DFT results

decomposition of chemisorbed or physisorbed AlClF2 to surface-bound AlF2 and Cl on Al/Ni-terminated NiAl(110) by harmonic transition-state theory on RPBE//rev-vdW-DF2 (remark: the saddle has no imaginary mode on a rigid slab) → log10(k1/s⁻¹), forward step, T = 200 °C 5.9, log10(k1/s⁻¹), forward step, T = 300 °C 7.2, log10(k1/s⁻¹), forward step, T = 400 °C 8.0, base-10 logarithm of the per-site reverse rate constant in s⁻¹ at 300 °C and unit coverages 11.4, log₁₀ of the surface reaction probability per collision from the gas phase at 300 °C -0.6
*Al(CH3)I → *Al(CH3) + *I over Mo(111) by harmonic transition-state theory on r²SCAN+rVV10//rev-vdW-DF2 (remark: the same calculation in rev-vdW-DF2 missed its lab check on barriers; no saddle, as the path falls straight to the products) → log10(k1/s⁻¹), forward step, T = 200 °C 13.0, log10(k1/s⁻¹), forward step, T = 300 °C 13.1, log10(k1/s⁻¹), forward step, T = 400 °C 13.1, base-10 logarithm of the per-site reverse rate constant in s⁻¹ at 300 °C and unit coverages 6.9
the reaction CH2NH* → CH2N* + H* on Al/Ir-terminated IrAl(110) by harmonic transition-state theory on RPBE//rev-vdW-DF2 → log10(k1/s⁻¹), forward step, T = 200 °C 3.1, log10(k1/s⁻¹), forward step, T = 300 °C 4.9, log10(k1/s⁻¹), forward step, T = 400 °C 6.3, base-10 logarithm of the per-site reverse rate constant in s⁻¹ at 300 °C and unit coverages 0.8, log₁₀ of the surface reaction probability per collision from the gas phase at 300 °C -6.5
dissociation step *CH3C(O)2CHC(CH3)O → *CH3C(CH)O + *CH3C(O)O on the (0001) facet of Ru by harmonic transition-state theory on RPBE//rev-vdW-DF2 → log10(k1/s⁻¹), forward step, T = 200 °C 12.8, log10(k1/s⁻¹), forward step, T = 300 °C 13.0, log10(k1/s⁻¹), forward step, T = 400 °C 13.1, base-10 logarithm of the per-site reverse rate constant in s⁻¹ at 300 °C and unit coverages -4.5
*POF3 → *PF2O + *F over Ir(111) by harmonic transition-state theory on optB88-vdW//rev-vdW-DF2 (remark: the same calculation in rev-vdW-DF2 missed its lab check on barriers) → log10(k1/s⁻¹), forward step, T = 200 °C 9.1, log10(k1/s⁻¹), forward step, T = 300 °C 9.8, log10(k1/s⁻¹), forward step, T = 400 °C 10.2, base-10 logarithm of the per-site reverse rate constant in s⁻¹ at 300 °C and unit coverages 3.5, log₁₀ of the surface reaction probability per collision from the gas phase at 300 °C -3.8
elementary step Ta(C2H5)Br4* + * → TaBr4* + C2H5* on Al-terminated Al3Ta(110) by harmonic transition-state theory on rev-vdW-DF2 (remark: this method missed its lab check on barriers; the barrier may be too low, as DFT didn't follow the whole path) → log10(k1/s⁻¹), forward step, T = 200 °C 11.0, log10(k1/s⁻¹), forward step, T = 300 °C 11.3, log10(k1/s⁻¹), forward step, T = 400 °C 11.6, base-10 logarithm of the per-site reverse rate constant in s⁻¹ at 300 °C and unit coverages 1.0
surface reaction cyclo[CH2CH2CH2CH2CH2]* → cyclo[CH2CH2CH2CH2CH]* + H* over the Si-terminated (110) plane of Mo3Si by harmonic transition-state theory on optB88-vdW//rev-vdW-DF2 (remark: the same calculation in rev-vdW-DF2 missed its lab check on barriers; the barrier may be too low, as DFT didn't follow the whole path) → log10(k1/s⁻¹), forward step, T = 200 °C 0.6, log10(k1/s⁻¹), forward step, T = 300 °C 2.5, log10(k1/s⁻¹), forward step, T = 400 °C 3.8, base-10 logarithm of the per-site reverse rate constant in s⁻¹ at 300 °C and unit coverages 5.1, log₁₀ of the surface reaction probability per collision from the gas phase at 300 °C -8.8
the reaction Mo(N(CH3)2)4* → Mo(N(CH3)2)3* + N(CH3)2* on Si-terminated tetragonal MoSi2(112) precovered with 3.6 N(CH3)2 per nm², 1.65 nm² cell by harmonic transition-state theory on optB88-vdW//rev-vdW-DF2 (remark: the same calculation in rev-vdW-DF2 missed its lab check on clean surfaces' barriers; DFT didn't follow the whole path; may be too fast, as any rise to the separated fragments isn't counted) → log10(k1/s⁻¹), forward step, T = 200 °C -20.2, log10(k1/s⁻¹), forward step, T = 300 °C -15.7, log10(k1/s⁻¹), forward step, T = 400 °C -12.6, log10 γ (reaction probability per gas-phase collision with the surface, no blocking by the layer, 300 °C) -26.2